| crystal | system | method | remark | result |
|---|---|---|---|---|
| melt-quenched amorphous O0.5714In0.1429Ga0.1429Zn0.1429 | Ru replacing In, average over sites | DFT-HSE06 | this method missed its lab check; a learned potential made the glass | ε_vert(0→+1) − E_VBM 1.38 eV; EC − Et, vertical transition 0 → +1 1.31 eV; ε_vert(-1→0) − E_VBM 2.65 eV; EC − Et, vertical transition -1 → 0 0.04 eV |
| amorphous Si2N2O | interstitial Mg, mean over sites | DFT-HSE06 | this method missed its lab check in oxides; a learned potential made the glass; only 1 of 6 sites gave a value | ε_vert(+2→+1) − E_VBM 3.59 eV; EC − Et, vertical transition +2 → +1 1.12 eV; ε_vert(+1→+2) − E_VBM 1.06 eV; EC − Et, vertical transition +1 → +2 3.65 eV; ε_vert(+1→0) − E_VBM 4.15 eV; EC − Et, vertical transition +1 → 0 0.56 eV |
| melt-quenched amorphous O0.6667Hf0.3333 | Cd replacing Hf, average over sites | DFT-HSE06 | this method missed its lab check; a learned potential made the glass; only 3 of 6 sites gave a value | ε_vert(-2→-1) − E_VBM 0.23 eV; EC − Et, vertical transition -2 → -1 5.41 eV |
| melt-quenched amorphous O0.6667Zr0.3333 | Au replacing Zr, average over sites | DFT-HSE06 | this method missed its lab check; a learned potential made the glass; only 3 of 6 sites gave a value | ε_vert(-1→0) − E_VBM 0.26 eV; EC − Et, vertical transition -1 → 0 4.95 eV |